r²SCAN + SOC predicts that CoPtO₂ delafossite (remark: not checked against measurements) has a Fermi surface area (both spin channels included) of 13.6 Å⁻², a Fermi velocity averaged over the Fermi surface of 9.84 ×10⁵ m/s and a DOS at EF of 0.0868 states/(eV atom).